According to GGA-PBE, a (001)-oriented surface of PtPdSe4 [P21/c, no. 14] (8.9 Å thin film) (remark: doubtful: it includes the strain energy of another functional's geometry) has a surface energy per unit area of 0.49 J/m^2.

At the PBEsol0 level, a sheet of CdCl2-type CoCl2 [R-3m] (2 layers) shows a CBM depth below vacuum of 3.82 eV.

According to GGA-PBEsol, a thin film exposing the (110) face of molybdenum (Mo) (thickness ~9 Å, W replacing the outermost Mo atoms) has a calculated band gap of 0.00 eV.

According to PET-OMat-S (machine-learned potential), LaPdPt4 [Cmmm, no. 65] has a ΔHf of -0.74 eV/atom.

According to GGA-PBE, CoZnTe2 [R3m, no. 160] (remark: doubtful: it includes the strain energy of another functional's geometry) has a ΔHf of -0.07 eV/atom.

According to PET-OMat-S (machine-learned potential), YB2C2 [P4/mbm, no. 127] has a ΔHf of -0.50 eV/atom.

At the GGA-PBE level, a two-dimensional crystal of Al4TaNb3Te16 (remark: doubtful: it includes the strain energy of another functional's geometry) shows a mixing enthalpy ΔH_mix with respect to AlNbTe4 and AlTaTe4 in the same 2D structure of -0.318 meV/atom.

At the GGA-PBE level, the (001) surface of NaBiO2 [P21/m] (6.5 Å film) (remark: doubtful: the cells may differ in a second way, such as a distortion that only some of them made, so their differences needn't come from the stated change) shows a nearest-neighbor distance averaged over all atoms of 2.221 Å, a separation of the film's two opposite outermost atomic planes of 2.631 Å and a shortest interatomic contact of 2.122 Å.

According to MACE-MPA-0 (machine-learned potential), a (001)-oriented surface of indium monobismuthide (InBi) [P4/nmm, no. 129] (10.0 Å thin film) has a surface energy per unit area of 0.13 J/m^2.

According to HSE06@PBE, a (001)-oriented surface of ordered Ge0.5Sn0.5O2 [P21/c, no. 14] (10.3 Å thin film) has a calculated band gap of 2.68 eV.

According to PET-OMat-S (machine-learned potential), Hf2Zr2CN3 [R3m, no. 160] has an average volume per atom of 12.1 Å3/atom.

According to GGA-PBE, WIr3O8 [P2/m, no. 10] has a ΔHf of -1.06 eV/atom.

According to GGA-PBE, Ni3Cd2Sn2 [C2/m] has an average volume per atom of 18.4 Å3/atom.

According to HSE06@PBE, a (100)-oriented surface of SrCa2F6 [I4/mmm, no. 139] (5.9 Å thin film) has a calculated band gap of 7.27 eV.

At the DFT-LDA level, purple plague (AuAl2) [Fm-3m] shows a near-Fermi-level density of states (DOS, window half-width ≈ 0.2 eV) of 0.308 states/eV per atom and an average band velocity magnitude at EF of 10.83 10⁵ m/s.

According to GGA-PBEsol, a (11-20)-oriented surface of Ti2ZrCN2 [P3m1, no. 156] (6.2 Å thin film) has a near-Fermi-level density of states (DOS, window half-width ≈ 0.2 eV) of 0.464 states/eV per atom.

At the PBE+D3 level, the neutral O_i defect in ordered Ge0.25Si0.75O2 [C2, no. 5] (pure-element reservoirs, 24-atom supercell) (remark: doubtful: it includes the strain energy of another functional's geometry) shows a defect formation enthalpy ΔHf of 1.70 eV.

At the GGA-PBEsol level, a (101)-oriented surface of elemental cadmium (Cd) [I4/mmm, no. 139] (13.9 Å thin film) shows a near-Fermi-level density of states (DOS, window half-width ≈ 0.2 eV) of 0.397 states/eV per atom.

According to optB88-vdW, the (11-20) surface of CdHgTe2 [P3m1] (9.1 Å film) has a CBM depth below vacuum of 3.84 eV.

According to PBE0, Sc3TaO7 [C2221, no. 20] has a calculated band gap of 5.74 eV.

According to GGA-PBEsol, the Ni_Zn defect (site 2 of 2) in MgCd3Zn4O8 [P3m1, no. 156] (12.5% Ni substitution) has an a-axis lattice constant of 6.721 Å, a length of lattice vector c of 5.462 Å, an average of the 4 shortest interatomic distances from the doping site of 1.949 Å and a per-atom volume change ΔV/V0 of -0.306 %.

At the DFT-LDA level, a (100)-oriented surface of Sr2TiSnO6 [I4/m, no. 87] (11.2 Å thin film) shows a CBM depth below vacuum of 3.92 eV.

According to GGA-PBEsol, the (111) surface of Ti3Ag [Pm-3m] (7.0 Å film) has a surface energy per unit area of 1.91 J/m^2.

According to r²SCAN, the Fe_Ru defect in elemental ruthenium (Ru) [Fm-3m, no. 225] (1 out of 27) (remark: doubtful: it includes the strain energy of another functional's geometry) has a substitution energy of 0.33 eV.